{"formula": "Hf4Se2TeS5", "sg": "Cm", "xc": "SCAN+rVV10", "heat of formation [eV/atom]": -1.6}
{"formula": "Hf₈Pt", "sg": "#139", "xc": "r2SCAN meta-GGA", "heat of formation [eV/atom]": -0.1}